Simulation summary

1. cadmium-doped wurtzite ZnO (33.3% of cation sites), zero pressure, one Zn₃₂Cd₁₆O₄₈ SQS, single-domain state: DFT-HSE06 (remark: the same calculation in r2SCAN+rVV10 missed its lab check) 33 component of the piezoelectric strain tensor d 14.9 pm/V, 31 component of the piezoelectric strain tensor d -7.0 pm/V, 15 component of the piezoelectric strain tensor d -13.2 pm/V, d33,f with in-plane substrate clamping, along c 7.12 pm/V
2. GaN (wurtzite), Zn content 12.5% and Sn content 12.5% of cation sites, zero pressure, one Ga₃₆Zn₆Sn₆N₄₈ SQS, single-domain state: DFT-r2SCAN (remark: the same calculation in r2SCAN+rVV10 missed its lab check) 33 component of the piezoelectric strain tensor d 3.4 pm/V, 31 component of the piezoelectric strain tensor d -1.7 pm/V, 15 component of the piezoelectric strain tensor d -3.6 pm/V, d33,f with in-plane substrate clamping, along c 2.46 pm/V
3. Pca2₁ HfO₂ with Lu on 6.25% and Nb on 6.25% of the cation sites, zero stress, single Hf₂₈Lu₂Nb₂O₆₄ SQS, single domain, axis 1 ∥ long axis, axis 3 ∥ P (fluorite reference): DFT-r2SCAN (remark: not checked against measurements) 33 component of the piezoelectric strain tensor d -1.5 pm/V, 31 component of the piezoelectric strain tensor d -4.4 pm/V, 32 component of the piezoelectric strain tensor d -1.8 pm/V, 15 component of the piezoelectric strain tensor d -3.5 pm/V, 24 component of the piezoelectric strain tensor d 7.3 pm/V, d33,f with in-plane substrate clamping, along c -3.24 pm/V
4. AlN (wurtzite), B content 4.17% and Y content 4.17% of cation sites, zero pressure, one Al₄₄B₂Y₂N₄₈ SQS, single-domain state: DFT (LDA) (remark: the same calculation in r2SCAN+rVV10 missed its lab check) 33 component of the piezoelectric strain tensor d 6.7 pm/V, 31 component of the piezoelectric strain tensor d -2.8 pm/V, 15 component of the piezoelectric strain tensor d -3.6 pm/V, d33,f with in-plane substrate clamping, along c 4.77 pm/V
5. polar orthorhombic (Pca21) ZrO2 with Ga on 6.25% of the cation sites and compensating vacancies on 1.56% of the O sites, stress-free, one quasi-random Zr30Ga2O63 cell, single domain, axis 1 the long one and 3 along the polarization as counted from fluorite: DFT-r2SCAN (remark: not checked against measurements) 33 component of the piezoelectric strain tensor d -0.8 pm/V, 31 component of the piezoelectric strain tensor d -3.6 pm/V, 32 component of the piezoelectric strain tensor d -4.2 pm/V, 15 component of the piezoelectric strain tensor d -4.7 pm/V, 24 component of the piezoelectric strain tensor d 14.7 pm/V, d33,f with in-plane substrate clamping, along c -3.13 pm/V
6. wurtzite-structure ZnO with 4.17% cation-site occupancy by germanium and 4.17% charge-compensating metal-site vacancies, zero pressure, one Zn₄₄Ge₂O₄₈ SQS, single-domain state: DFT-r2SCAN (remark: the same calculation in r2SCAN+rVV10 missed its lab check) 33 component of the piezoelectric strain tensor d 12.5 pm/V, 31 component of the piezoelectric strain tensor d -6.3 pm/V, 15 component of the piezoelectric strain tensor d -13.0 pm/V, d33,f with in-plane substrate clamping, along c 6.43 pm/V
7. lanthanum-doped wurtzite Ga₀.₇₅Sc₀.₂₅N (16.7% of cation sites), zero pressure, one Ga₂₈Sc₁₂La₈N₄₈ SQS, single-domain state: DFT-HSE06 (remark: the same calculation in r2SCAN+rVV10 missed its lab check) 33 component of the piezoelectric strain tensor d 14.3 pm/V, 31 component of the piezoelectric strain tensor d -6.3 pm/V, 15 component of the piezoelectric strain tensor d -6.6 pm/V, d33,f with in-plane substrate clamping, along c 7.76 pm/V
8. w-AlN:(Hf,C) with Hf substituting 2.08% of cations and C substituting 2.08% of anions, zero pressure, one Al₄₇HfCN₄₇ SQS, single-domain state: DFT-r2SCAN (remark: the same calculation in r2SCAN+rVV10 missed its lab check) 33 component of the piezoelectric strain tensor d 5.9 pm/V, 31 component of the piezoelectric strain tensor d -2.3 pm/V, 15 component of the piezoelectric strain tensor d -2.3 pm/V, d33,f with in-plane substrate clamping, along c 4.61 pm/V
9. AlN (wurtzite), Mg content 12.5% and Zr content 12.5% of cation sites, zero pressure, one Al₃₆Mg₆Zr₆N₄₈ SQS, single-domain state: DFT-r2SCAN (remark: the same calculation in r2SCAN+rVV10 missed its lab check) 33 component of the piezoelectric strain tensor d 14.4 pm/V, 31 component of the piezoelectric strain tensor d -5.2 pm/V, 15 component of the piezoelectric strain tensor d -2.5 pm/V, d33,f with in-plane substrate clamping, along c 9.49 pm/V
10. aluminum- and silicon-doped Pca2_1 Hf₀.₅Zr₀.₅O₂ with the two dopants on 12.5% and 6.25% of the cation sites respectively and 3.12% of the O sites vacant for charge compensation, zero stress, single Hf₁₃Zr₁₃Al₄Si₂O₆₂ SQS, single domain, axis 1 ∥ long axis, axis 3 ∥ P (fluorite reference): DFT (LDA) (remark: not checked against measurements; uncertain, as one strain is very soft; functionals disagree widely) 33 component of the piezoelectric strain tensor d -1.7 pm/V
11. polar orthorhombic (Pca21) Hf0.5Zr0.5O2 with Lu on 18.8% of the cation sites and compensating vacancies on 4.69% of the O sites, stress-free, one quasi-random Hf13Zr13Lu6O61 cell, single domain, axis 1 the long one and 3 along the polarization as counted from fluorite: r²SCAN+rVV10 (remark: not checked against measurements; the polar phase is strongly distorted) 33 component of the piezoelectric strain tensor d -0.9 pm/V, 31 component of the piezoelectric strain tensor d 1.3 pm/V, 32 component of the piezoelectric strain tensor d -1.8 pm/V, 15 component of the piezoelectric strain tensor d 3.3 pm/V, 24 component of the piezoelectric strain tensor d 10.8 pm/V, d33,f with in-plane substrate clamping, along c -1.18 pm/V
12. ZrO₂ (polar orthorhombic, Pca2_1) with Ge on 6.25% of cation sites, dopants filling adjacent cation planes in turn, the planes perpendicular to the orthorhombic c axis of the polar phase, fully relaxed Zr₃₀Ge₂O₆₄ supercell, single-domain, x_1 along the long axis and x_3 along P, with P referenced to fluorite: r²SCAN+rVV10 (remark: not checked against measurements; uncertain, as one strain is very soft) 33 component of the piezoelectric strain tensor d 1.3 pm/V, 31 component of the piezoelectric strain tensor d -2.1 pm/V, 32 component of the piezoelectric strain tensor d -19.7 pm/V, 15 component of the piezoelectric strain tensor d -53.9 pm/V, 24 component of the piezoelectric strain tensor d 4.9 pm/V
13. wurtzite AlN with Sc on 8.33% of the cation sites, stress-free, one quasi-random Al44Sc4N48 cell, single domain: r²SCAN+rVV10 33 component of the piezoelectric strain tensor d 7.4 pm/V, 31 component of the piezoelectric strain tensor d -2.9 pm/V, 15 component of the piezoelectric strain tensor d -2.6 pm/V, d33,f with in-plane substrate clamping, along c 5.30 pm/V
14. Si-doped polar orthorhombic (Pca2_1) HfO₂ with Si on 3.12% of the cation sites and uncompensated vacancies on 3.12% of the O sites, zero stress, single Hf₃₁SiO₆₂ SQS, single domain, axis 1 ∥ long axis, axis 3 ∥ P (fluorite reference): r²SCAN+rVV10 (remark: not checked against measurements) 33 component of the piezoelectric strain tensor d -3.1 pm/V, 31 component of the piezoelectric strain tensor d -2.3 pm/V, 32 component of the piezoelectric strain tensor d -1.2 pm/V, 15 component of the piezoelectric strain tensor d -2.1 pm/V, 24 component of the piezoelectric strain tensor d 8.2 pm/V, d33,f with in-plane substrate clamping, along c -4.21 pm/V
15. wurtzite Al0.67Sc0.33N with Gd on 8.33% of the cation sites, stress-free, one quasi-random Al28Sc16Gd4N48 cell, single domain: DFT-r2SCAN (remark: the same calculation in r2SCAN+rVV10 missed its lab check) 33 component of the piezoelectric strain tensor d 22.6 pm/V, 31 component of the piezoelectric strain tensor d -8.5 pm/V, 15 component of the piezoelectric strain tensor d -3.1 pm/V, d33,f with in-plane substrate clamping, along c 11.85 pm/V
16. polar orthorhombic (Pca21) ZrO₂ with Pb on 9.38% of the cation sites and compensating vacancies on 4.69% of the O sites, zero stress, single Zr₂₉Pb₃O₆₁ SQS, single domain, axis 1 ∥ long axis, axis 3 ∥ P (fluorite reference): r²SCAN+rVV10 (remark: not checked against measurements) 33 component of the piezoelectric strain tensor d -2.4 pm/V, 31 component of the piezoelectric strain tensor d -2.7 pm/V, 32 component of the piezoelectric strain tensor d -7.4 pm/V, 15 component of the piezoelectric strain tensor d -4.4 pm/V, 24 component of the piezoelectric strain tensor d 8.6 pm/V, d33,f with in-plane substrate clamping, along c -5.35 pm/V